At the r²SCAN+rVV10 level, triclinic Ba5(Se3)(HF2)2F6 [P1, no. 1] shows a net spin moment of 0.00 μ_B/atom. According to r²SCAN+rVV10, monoclinic BiBO3 [P2_1, no. 4] has a crystallographic density Dx of 6.86 g/cm^3, an E_hull (compound itself excluded from the hull) of 94 meV/atom and a cohesive energy per atom of 5.43 eV atom⁻¹. At the r²SCAN level, monoclinic EuZr(BO3)2 [P2_1/m, no. 11] (remark: the magnetic order is undecided) shows a largest atom-resolved magnetic moment of 6.75 μB, a magnetization of 0.72 T and an E(lowest non-FM order) − E(FM) of 0.0 meV per magnetic atom. According to HSEsol, orthorhombic RbTl4Br2Cl3 [Immm, no. 71] has a ΔHf of -1.17 eV atom⁻¹. At the GGA-PBE level, orthorhombic Li4BeO3 [C222_1, no. 20] shows a ΔHf of -1.93 eV atom⁻¹. At the a learned potential, on a structure that the potential relaxed and DFT didn't level, LuCo3Ni2 [P6/mmm] shows a mean atomic volume of the structure optimised with a machine-learned potential and not with DFT of 13.26 Å3/atom, an E_f (MLIP energy and geometry, not DFT-relaxed) of -0.201 eV atom⁻¹ and an energy relative to competing phases from a machine-learning potential, on a geometry optimized with the potential but not with DFT of 51 meV/atom. At the r²SCAN level, LuPt2Zn [Fm-3m] shows a net spin moment of 0.00 μ_B/atom. According to r²SCAN, orthorhombic MgMnSe2 [Pmma, no. 51] has a largest atom-resolved magnetic moment of 4.39 μB, a magnetization of 0.00 T and an E(lowest non-FM order) − E(FM) of -106 meV per magnetic atom.